{"compound": "reaction Rh(Cp)* → Rh* + (Cp)* on Rh(100)", "method": "optB88-vdW//rev-vdW-DF2", "remark": "the same calculation in rev-vdW-DF2 missed its lab check", "ETS − EIS, with the adsorbed reactant as initial state [eV]": 0.69}
{"compound": "reaction Al(CH3O)I* → AlI* + CH3O* on Al-terminated D0₂₃-ZrAl3(110)", "method": "optB88-vdW//rev-vdW-DF2", "remark": "the same calculation in rev-vdW-DF2 missed its lab check", "ETS − EIS, with the adsorbed reactant as initial state [eV]": 0.71}
{"compound": "reaction NiCp2* → Ni(Cp)* + (Cp)* on Ni/Si-terminated NiSi(111) precovered with 7.8 Ni per nm²", "system": "1.54 nm² surface supercell", "method": "r²SCAN+rVV10//rev-vdW-DF2", "remark": "the same calculation in rev-vdW-DF2 missed its lab check on clean surfaces' barriers; an adsorbate's ring lies on the surface, and has nearly left its metal", "ETS − EIS, with the adsorbed reactant as initial state [eV]": 0.07}
{"compound": "N2H4* dissociation to NH2NH* + H* on Cl/Mo(321) with 7.2 Cl atoms/nm²", "system": "1.11 nm² surface supercell", "method": "RPBE//rev-vdW-DF2", "ETS − EIS, with the adsorbed reactant as initial state [eV]": 0.92, "activation barrier for the back reaction starting from separately adsorbed products [eV]": 1.15, "ETS(covered) − ETS(clean), both relative to the gas phase [eV]": 0.45}
{"compound": "surface decomposition of CH3CCHC(CH3)O* to CH3CCHCCH3* + O* on the Al termination of NiAl(100)", "method": "RPBE//rev-vdW-DF2", "remark": "a lower path, on which other bonds change too, may exist", "ETS − EIS, with the adsorbed reactant as initial state [eV]": 0.51}
{"compound": "dissociation of adsorbed CH3CH2OH into adsorbed CH3CHOH and H on Ir(111) at an EtCp precoverage of 1.9 nm⁻²", "system": "1.61 nm² surface supercell", "method": "rev-vdW-DF2", "remark": "this method missed its lab check on clean surfaces' barriers", "ETS − EIS, with the adsorbed reactant as initial state [eV]": 0.68, "activation barrier for the back reaction starting from separately adsorbed products [eV]": 0.71}
{"compound": "reaction Cu(dmap)2* → Cu(CH3N(CH2)CH2CH(CH3)O)(dmap)* + H* on Al/Cu-terminated θ-CuAl2(101)", "system": "dmap: 1-dimethylamino-2-propoxide", "method": "rev-vdW-DF2", "remark": "this method missed its lab check; a bond is so stretched that an adsorbate may be little more than its pieces; it probably has a faster way to split", "ETS − EIS, with the adsorbed reactant as initial state [eV]": 2.02}
{"compound": "the reaction AlH2(CH3)* → AlH2* + CH3* on Al-terminated Ni2Al3(10-11)", "method": "r²SCAN+rVV10//rev-vdW-DF2", "remark": "the same calculation in rev-vdW-DF2 missed its lab check", "ETS − EIS, with the adsorbed reactant as initial state [eV]": 0.75, "transition-state energy referenced to the vapour-phase reactant [eV]": -1.86}
{"compound": "the reaction Ru(Me-amd)2(CO)2* → Ru(CH3NC(CH3)NCH2)(Me-amd)(CO)2* + H* on Ru(0001) precovered with 4.4 C2H5 per nm²", "system": "1.59 nm² cell, Me-amd: N,N'-dimethylacetamidinate", "method": "r²SCAN+rVV10//rev-vdW-DF2", "remark": "the same calculation in rev-vdW-DF2 missed its lab check on clean surfaces' barriers; the layer rearranges into a higher form than its reference, and a lower one may exist; the search may have missed a lower arrangement of the layer", "ETS − EIS, with the adsorbed reactant as initial state [eV]": 0.53, "transition-state energy referenced to the vapour-phase reactant [eV]": -2.02}
{"compound": "SiBr3N(CH3)2(ads) → N(CH3)2(ads) + SiBr3(ads) on Mo5Si3(110) with Si termination", "method": "r²SCAN+rVV10//rev-vdW-DF2", "remark": "the same calculation in rev-vdW-DF2 missed its lab check; only an estimate, as no saddle converged; further bonds break past the saddle", "ETS − EIS, with the adsorbed reactant as initial state [eV]": 0.04, "transition-state energy referenced to the vapour-phase reactant [eV]": -0.66}
{"compound": "surface reaction SiH3N(CH3)2(ad) → N(CH3)2(ad) + SiH3(ad) on Si-terminated CoSi2(111) after deposition of 16.1 Si atoms/nm²", "system": "1.12 nm² surface supercell", "method": "rev-vdW-DF2", "remark": "this method missed its lab check on clean surfaces' barriers", "ETS − EIS, with the adsorbed reactant as initial state [eV]": 0.39, "transition-state energy referenced to the vapour-phase reactant [eV]": -0.38}
{"compound": "AlH(CH3)2* → AlH(CH3)* + CH3* on CH3-precovered (7.8 nm⁻²) Al/Ir-terminated IrAl(110)", "system": "1.02 nm² surface supercell", "method": "optB88-vdW//rev-vdW-DF2", "remark": "the same calculation in rev-vdW-DF2 missed its lab check on clean surfaces' barriers; an adsorbed state may be short-lived; the saddle has no imaginary mode on a rigid slab; the surface itself rearranges; the layer rearranges into a higher form than its reference, and a lower one may exist", "ETS − EIS, with the adsorbed reactant as initial state [eV]": 1.66}